First-principles data

At the GGA-PBEsol level, tetragonal Pt9MnSc2 (space group I4/mmm) (I4/mmm site ordering, fraction of unlike pairs = 67%) (remark: not the ground state) shows a B0 of 232 GPa.
According to PET-MAD-S 1.6 (machine-learned potential), tetragonal InMgCu2Ag2Sc2 (space group P-4m2) (cell parameters taken from Sc2Ag2Cu2InGa) has a B0 of 99 GPa.
At the PET-OMat-S (machine-learned potential) level, tetragonal AlAu3Mn2 (space group P4mm) shows a B0 of 107 GPa.
At the DFT-LDA level, cubic BiNa2Cs (space group Fm-3m) (cell parameters taken from CsNa2Sb) shows a B0 of 25 GPa.
At the SevenNet-l3i5 (machine-learned potential) level, Pt12In2AlGa (space group I4/mmm) shows a B0 of 212 GPa.
According to HSE, tetragonal Zn3Ni4Mg (space group P4/mmm) has a B0 of 135 GPa.
At the PET-MAD-S 1.6 (machine-learned potential) level, monoclinic CdAuKSe2 (space group P2/c) shows a B0 of 22 GPa.
At the SevenNet-0 (machine-learned potential) level, tetragonal Mg5Cu (space group P4/mmm) shows a B0 of 46 GPa.
At the r²SCAN level, monoclinic Bi4Ag2Ba3 (space group C2/m) shows a B0 of 33 GPa.
At the MACE-MPA-0 (machine-learned potential) level, orthorhombic CoMoV3Ti3 (space group Fmmm) (remark: doubtful: the cell is unstable against strain in DFT) shows a B0 of 137 GPa.
At the GGA-PBEsol level, cubic Mn4C (space group Pm-3m) (remark: doubtful) shows a B0 of 229 GPa.
According to r²SCAN, tetragonal Ga2Hf3 (space group P4/mbm) has a B0 of 129 GPa.
According to PET-MAD-S 1.6 (machine-learned potential), tetragonal CaSrSb (space group I4/mmm) has a B0 of 36 GPa.
According to GGA-PBEsol, tetragonal OsTa4 (space group I4/m) has a B0 of 247 GPa.
At the GGA-PBEsol level, cubic AlCoRuZr (space group F-43m) shows a B0 of 195 GPa.
At the PET-OMAD-S (machine-learned potential) level, monoclinic Bi3Sb2Te2 (space group C2/m) shows a B0 of 41 GPa.
According to r²SCAN, cubic Zn2AgHf (space group Fm-3m) has a B0 of 118 GPa.
According to MACE-MPA-0+D3(BJ) (machine-learned potential), TiPd2O6 (space group P-31m) has a B0 of 198 GPa.
At the PET-OMat-S (machine-learned potential) level, hexagonal Ni3TaGe2 (space group P63/mmc) shows a B0 of 184 GPa.
At the MACE-MPA-0 (machine-learned potential) level, orthorhombic GaCu2YCa (space group Imm2) (cell parameters taken from CaYIr2Ga) shows a B0 of 53 GPa.
According to MACE-MPA-0 (machine-learned potential), tetragonal NiCoP (space group P4/nmm) has a B0 of 215 GPa.
At the HSE level, hexagonal InTi4C2O (space group P-6m2) shows a B0 of 181 GPa.
At the GGA-PBEsol level, tetragonal Pd6NiCr (space group P4/mmm) (remark: not the ground state; doubtful) shows a B0 of 197 GPa.
At the GGA-PBEsol level, Pd3InSn2 (space group P6/mmm) shows a B0 of 120 GPa.